We ran r²SCAN on Ge_{Al} in zinc-blende AlAs [F4̄3m, #216] (charge state +1) (remark: such values missed their lab check, which had only other elements) and found that its initial-state chemical shift of the Al 2p binding energy with respect to the defect-free host, averaged over 11 atoms located 4.0 Å from the center of the defect is 0.33 eV.
When the formation of [Ru(C₃H₁₀N₂)(H₂O)₄]³⁺ from [Ru(H₂O)₆]³⁺ and C₃H₁₀N₂ in aqueous solution with release of 2 H₂O (ligand, in any protonation state: 1,3-diaminopropane) is calculated with ωB97M-V/SMD//B3LYP-D4 with no outer waters (remark: this method missed its lab check; the method's mean absolute error on like measurements is 8.1 log units), the base-10 logarithm of the binding constant K at 25 °C is 28.7 and the standard-state reaction Gibbs free energy (25 °C) is -163.6 kJ mol⁻¹.
We ran HSE06 on r²SCAN geometries on an O atom (bonded to 2 In and 2 Zn; to 2 In and 1 Zn without the defect; 3.02 Å from the defect) at interstitial H (charge +1; as a hydroxyl; nearest metals Zn at 2.5 Å, Zn at 2.5 Å, Zn at 2.5 Å, In at 2.6 Å and In at 2.7 Å) in amorphous mixed oxide of indium, gallium and zinc in the atomic proportions 2:1:2 (remark: such values missed their lab check; a learned potential made the glass; the structure isn't a minimum in HSE06) and found that its ¹⁷O quadrupolar coupling constant C_Q is -3.08 MHz.
We ran HSE06-D3(BJ)//r²SCAN+rVV10 with a CCSD(T) cluster correction on the etch step (*O)SiF3 + HF(g) + HF(g) → *OH + HF(g) + SiF4(g) (HF breaking the last Si-O back bond, with a second HF as the proton's relay; once the site has reacted with 1 HF) on F-terminated α-quartz SiO₂(0001) (9.7 F/nm²) (1.44 nm² surface cell) (remark: r2SCAN+rVV10 missed its lab check on barriers; a higher saddle may lie on the way; the saddle covers only a later part of the step) and found that its ΔETS vs. isolated reactants is 1.07 eV.
When the gas-phase DI process e⁻ + Ir(PF₃)₃ → 2e⁻ + Ir(PF₃)₂⁺ + PF₃ is calculated with B2GP-PLYP-D3(BJ)//ωB97X-D3(BJ) (remark: not checked against measurements), the 0 K thermochemical limit for the reaction is 9.54 eV.
We ran r²SCAN+rVV10//rev-vdW-DF2 on the reaction CoCp(CO)2(g) + SiHCl3(g) + 3/2 H2(g) → CoSi(s) + CpH(g) + 2 CO(g) + 3 HCl(g) (remark: this method missed its lab check, putting depositions too far uphill) and found that its reaction energy without zero-point or thermal corrections is 3.02 eV, its reaction free energy at 200 °C with each gas at 1 bar is 1.23 eV, its reaction free energy at 300 °C with each gas at 1 bar is 0.87 eV and its reaction free energy at 400 °C with each gas at 1 bar is 0.51 eV.
When a Zn atom (bonded to 4 O; 3.86 Å from the defect) at interstitial H (charge -1; as a hydroxyl; nearest metals In at 2.5 Å, Zn at 2.7 Å, Zn at 2.7 Å, Zn at 2.7 Å and Zn at 2.7 Å) in amorphous mixed oxide of indium, gallium and zinc in the atomic proportions 1:1:4 is calculated with r²SCAN (remark: such values missed their lab check; a learned potential made the glass; metals trap two of the electrons, and in HSE06 such forms are almost never as stable as charge +1; includes a lasting rearrangement of the glass), the nuclear quadrupole coupling constant C_Q of ⁶⁷Zn is 19.8 MHz and the asymmetry ηQ of the quadrupole coupling tensor is 0.37.
When the gas-phase reaction HN(CH3)2 + Si(OCH3)(OSiH3)3 → Si(OH)(OSiH3)3 + N(CH3)3 (second reactant: a molecular model of a methoxy group; surface modeled: silica) is calculated with transition-state theory with Eckart tunneling on PBE0-D3(BJ)//ωB97X-D3(BJ) (remark: not checked against measurements), the log₁₀[k∞(100 °C)/(cm³ molec⁻¹ s⁻¹)] is -50.3, the log₁₀[k∞(200 °C)/(cm³ molec⁻¹ s⁻¹)] is -42.9, the log₁₀[k∞(300 °C)/(cm³ molec⁻¹ s⁻¹)] is -38.0 and the log₁₀[k∞(400 °C)/(cm³ molec⁻¹ s⁻¹)] is -34.6.
When SiH₃N(C(CH₃)(NCH₃))(CH₃)* → SiH₂N(C(CH₃)(NCH₃))(CH₃)* + H* on the Si-terminated CoSi₂(111) surface is calculated with harmonic transition-state theory on RPBE//rev-vdW-DF2 (remark: the saddle is mainly another motion than the bond's breaking; the reactant is unbound in this method, so this means little), the log10 of the forward rate coefficient in s⁻¹ at 200 °C is 6.8, the log10 of the forward rate coefficient in s⁻¹ at 300 °C is 7.7 and the log10 of the forward rate coefficient in s⁻¹ at 400 °C is 8.4.
We ran transition-state theory on rev-vdW-DF2//r²SCAN+rVV10 on the reaction [C4H9S]* + InMe3 → Me* + [C4H9S]InMe2 (InMe3 = trimethylindium) at a full inhibitor layer of butanethiol (bound by BuSH → C4H9S* + ½ H2; 5.9 per nm²) on bare Mo(110) surface (1.54 nm² supercell, gas pressure 10 Pa) (remark: not checked against measurements; from a constrained structure, not a true saddle; other bonds change too; the top may be a constrained point on the way into the layer; with estimated vibrations) and found that its log10 of the net rate per site in s⁻¹ at 150 °C, ignoring competing reactions is -34.2, its log10 of the net rate per site in s⁻¹ at 250 °C, ignoring competing reactions is -27.8 and its log10 of the net rate per site in s⁻¹ at 350 °C, ignoring competing reactions is -23.3.
When the dipolar dissociation (DD) channel e⁻ + AlBr₃(CO) → Br⁻ + [AlBr₂(CO)]⁺ + e⁻ (gas phase) is calculated with B2GP-PLYP-D3(BJ)//ωB97X-D3(BJ) (remark: not checked against measurements), the 0 K thermochemical limit for the reaction is 7.91 eV.
When Liᵢ in c-In₂O₃ is calculated with HSE, the minimum Li–O interatomic distance in charge state +1 is 1.82 Å.
We ran DD-r²SCAN on Hᵢ-Oᵢ in ferroelectric orthorhombic HfO₂ (ground-state structure at each charge state q) (remark: not checked against measurements) and found that its E(-3/-1) - E_VBM is 4.70 eV, its rate of change with pressure of ET − EV for the (-1/-3) level is 6 meV/GPa and its pressure coefficient of the depth of the (-1/-3) charge transition level below the conduction band edge is 5 meV/GPa.
We ran r²SCAN+rVV10 on the reaction H(surface) + HI(g) → I(surface) + H2(g) on Si(100)(2×1)-H (one H atop each dimer atom) with 3.4 I per nm² substituted for H (1.18 nm² surface cell) (remark: this method missed its lab check on metals) and found that its avg. reaction energy, zero to current coverage is -0.97 eV and its ΔEr averaged over the coverage interval starting at 1.7 nm⁻² and ending at this coverage is -0.97 eV.
When V/N co-substituted polar orthorhombic HfO₂, V at 3.12% of the cation sublattice and N at 1.56% of the anion sublattice (zero external stress, random alloy modelled by one Hf₃₁VO₆₃N SQS) is calculated with r²SCAN+rVV10 (remark: not checked against measurements), the mean optical dielectric constant is 4.84.
When a C atom (in C4F6; bonded to F and 2 C; one of 2 alike) of reacted octafluorocyclobutane (split into C4F6 (on Ta) and 2 × F (on Ta)) on clean cubic TaN(100) in a distorted geometry (adsorbate coverage of 0.65 per nm²) is calculated with r²SCAN+rVV10 (remark: the thin slab distorts; the surface is metastable, as it has a lower form; other products may be lower), the bond distance R(C–F) is 1.29 Å, the shortest C–C bond length is 1.35 Å, the upper end of the C–C bond-length range is 1.49 Å and the vertical distance above the highest heavy atom of the adsorbate-free surface is 3.5 Å.
When an unsupported 8-cation-layer (101) slab cleaved from ferroelectric o-ZrO₂ (Pca21) (polar axis along c, 2 H₂O adsorbed on each surface and 1 H⁺ transferred from the positive to the negative surface per 37 Å² cell) is calculated with r²SCAN+rVV10 (remark: not checked against measurements), the mean nearest-neighbor cation–anion distance in cation layer 1 from the polarization's positive face is 2.076 Å, the mean nearest-neighbor cation–anion distance in cation layer 2 from the polarization's positive face is 2.150 Å, the mean nearest-neighbor cation–anion distance in cation layer 3 from the polarization's positive face is 2.149 Å, the mean nearest-neighbor cation–anion distance in cation layer 4 from the polarization's positive face is 2.148 Å, the mean nearest-neighbor cation–anion distance in cation layer 5 from the polarization's positive face is 2.149 Å and the mean nearest-neighbor cation–anion distance in cation layer 6 from the polarization's positive face is 2.148 Å.
When CaTiO₃ perovskite with 2 Sc on Ti sites and 1 oxygen vacancy per 8 f.u. (most favorable arrangement found, cell and ions relaxed, space group P1, referred to pseudo-cubic axes a ≤ b ≤ c) is calculated with DFT-LDA (remark: not checked against measurements; the cell is polar, so this may be a frozen ferroelectric's response; includes local shifts around the defects), the ionic contribution to the polarization based on formal charges is 12.6 μC cm⁻².
We ran r²SCAN on the Σ19 (532)[-111] symmetric tilt grain boundary in rock-salt TiN and found that its minimum N-N internuclear distance is 2.49 Å, its shortest N-Ti contact is 1.95 Å and its minimum Ti-Ti internuclear distance is 2.61 Å.
We ran r²SCAN+rVV10 on the reaction Si-CH3 + NH3 → Si-NH2 + CH4 of one molecule with one Si-CH3 bond in Si₃₆N₂₂C₂₈H₅₄ model of a-SiCN:H at 39 at% H (initial state with the molecule beside one typical 1.87 Å bond, which joins the target Si (neighbors: 2 N, 2 C) to the leaving C (neighbors: 3 H, 1 Si, angles to this bond 107°, 111° and 115°)) (remark: the glass is a bond-switching model; other bonds change too) and found that its net atomic charge on the attacked Si (Bader) is 2.91 e, its Bader effective charge of the departing C atom is -0.69 e, its Bader charge of the molecule-derived N is -1.37 e and its Bader charge on the transferred H atom is 0.46 e.
When one Xe atom in Si₄₆N₃₂C₂₆H₂₈ model of a-SiCN:H at 21 at% H (energetically preferred site in one glass model, centered 2.35 Å from the nearest atom of the unperturbed network, closest approach Xe–H at 2.54 Å) is calculated with r²SCAN on r²SCAN+rVV10 geometries (remark: not checked against measurements; the glass is a bond-switching model), the E_sol (vs. free gas, < 0 if bound) is 0.74 eV.
When the reaction imidazole → N2C3H3* + H* (by N-H scission) on bare Cu(111) surface (0.88 nm² supercell) is calculated with r²SCAN+rVV10 (remark: not checked against measurements), the ΔE, separated reactants → adsorbed products, annealed surface is -0.72 eV.
When bis(diethylamino)silane adsorbed on bare W(110) surface (1.13 nm² supercell) is calculated with RPBE//r²SCAN+rVV10 (remark: not checked against measurements; crowded by its periodic images), the energy of molecular adsorption, with negative values meaning bound is -1.37 eV.
When the aqueous cleavage of the Si-O bond of SiF2-O in the ring SiF2O(SiH2O)4 (a cluster model of SiO2) by OH⁻ (3 further explicit waters, etchant at 1 mol/L, associative path) is calculated with ωB97M-V/SMD//B3LYP-D4 (remark: this method missed its lab check; no saddle was found, so a constrained structure stands in for it), the free energy of TS1 (Si–O formation with H transfer) relative to the isolated reactants at 25 °C is 36.0 kJ mol⁻¹.